Calculated properties

According to r²SCAN+rVV10, the reaction Ge-Ge + H2 → Ge-H + H-Ge of one molecule with one Ge-Ge bond in GeSe glass (at one 2.65 Å bond picked for a low transition state, with the attacked Ge bonded to 2 Se and 2 Ge, and the leaving Ge to 2 Se and 2 Ge at angles of 92°, 114° and 116° to the bond, with the molecule beside it, before it reacts) (remark: a learned potential made the glass) has a separation between the attacked Ge and the departing Ge of 2.63 Å, a Ge–H attack distance (target atom to the attacking atom of the molecule) of 2.77 Å, a H(attacking)–H(transferred) distance of 0.75 Å and an internuclear distance r from the migrating H to the leaving-group Ge of 3.02 Å.